{"formula": "H/Si(001)-(2×1), H-covered everywhere but the reaction site", "case": "reaction B2H6(g) → BH3* + BH3(g) (dissociative adsorption; one BH3 stays on the Si atom) at the two atoms of one dimer (bare Si and bare Ge), in-plane supercell area 2.36 nm²", "xc": "ωB97M-V//r2SCAN+rVV10", "remark": "r2SCAN+rVV10 missed its lab check on barriers; a lower path may exist; no saddle was found; the path ends above the lowest product, and the step's own rise may be far lower", "overall barrier (largest rise from any state to a later one, desorption included) [eV]": 1.03}